We ran ωB97M-V/SMD//B3LYP-D4 with no outer waters on aqueous [Zr(C7H5O3)(OH)3(H2O)2] (distorted octahedral, singlet, ligand bound by 1 carboxyl O, protonated at phenolic O; ligand, in any protonation state: salicylate) and found that its Zr–O(carboxyl) Wiberg bond index is 0.45, its Zr–OH Wiberg bond index (min) is 0.85, its largest Zr–O(hydroxo) Wiberg bond index is 0.89 and its Wiberg bond index (WBI) of the Zr–water bond is 0.28.